DFT results

| crystal | space group | functional | result |
|---|---|---|---|
| HgZn2Br6 | C2/c | r²SCAN+rVV10 | mean Bader atomic volume of mercury 23.4 Å^3; mean Bader atomic volume of zinc 13.7 Å^3; mean Bader atomic volume of bromine 35.9 Å^3 |
| Sr2FeAmO6 | Fm-3m | r²SCAN+U | mean Bader atomic volume of strontium 17.1 Å^3; mean Bader atomic volume of iron 7.1 Å^3; mean Bader atomic volume of americium 13.8 Å^3; mean Bader atomic volume of oxygen 13.5 Å^3 |
| MnVO3 | Cmcm | r²SCAN+U | mean Bader atomic volume of manganese 12.0 Å^3; mean Bader atomic volume of vanadium 8.1 Å^3; mean Bader atomic volume of oxygen 16.9 Å^3 |
| Ga2VBr8 | C2/m | r²SCAN+U+rVV10 | mean Bader atomic volume of gallium 12.6 Å^3; mean Bader atomic volume of vanadium 12.3 Å^3; mean Bader atomic volume of bromine 36.6 Å^3 |
| W3Al8 | C2/m | r2SCAN meta-GGA | mean Bader atomic volume of tungsten 32.3 Å^3; mean Bader atomic volume of aluminum 8.4 Å^3 |
| Ag2ThF6 | Immm | r2SCAN meta-GGA | mean Bader atomic volume of silver 19.6 Å^3; mean Bader atomic volume of thorium 17.2 Å^3; mean Bader atomic volume of fluorine 14.0 Å^3 |
| CsNp(SO4)2 | P2_1/c | r²SCAN+U | mean Bader atomic volume of cesium 34.7 Å^3; mean Bader atomic volume of neptunium 18.3 Å^3; mean Bader atomic volume of sulfur 3.4 Å^3; mean Bader atomic volume of oxygen 15.3 Å^3 |
| K2NbI8 | C2/m | r²SCAN+rVV10 | mean Bader atomic volume of potassium 23.0 Å^3; mean Bader atomic volume of niobium 14.4 Å^3; mean Bader atomic volume of iodine 49.9 Å^3 |